Computed values

low-density a-InGaZnO<sub>4</sub> model with ρ = 5.24 g·cm⁻³, O atom (neighbours Ga at 1.82 Å (which has 3 O), Zn at 1.92 Å (4 O), In at 2.24 Å (6 O); 1.96 Å from the defect) at an O vacancy (charge +1; the missing O was bonded to 1 Ga and 2 Zn; nearest metals Ga at 1.5 Å, Zn at 1.8 Å, Zn at 2.1 Å, Zn at 3.4 Å and Ga at 3.6 Å) | LAK on r2SCAN geometries (remark: not checked against measurements; a learned potential made the glass; this form is never the stable one in HSE06) | isotropic hyperfine interaction constant of the ¹⁷O nucleus -50.9 MHz | smallest-magnitude ¹⁷O A-tensor principal component -38.1 MHz | principal ¹⁷O HFCC (middle in magnitude) -38.7 MHz | principal ¹⁷O hyperfine coupling constant of largest magnitude -76.0 MHz